Computed values

compound & space group & system & method & result \\
\hline
LaCuO$_{3}$ & Pm-3m & started as P4/mmm & r2SCAN+D4 & density of states within about 0.2 eV of the Fermi level 0.220 states/eV per atom \\
fluorite-type NiSi$_{2}$ & - & - & DFT (r2SCAN) & density of states within about 0.2 eV of the Fermi level 0.272 states/eV per atom; mean Fermi velocity 6.753 10⁵ m/s; shear modulus (Hill average) 58.95 GPa; Young's modulus (Hill average) 157.8 GPa; elastic constant C11 205.4 GPa; elastic constant C12 141.1 GPa \\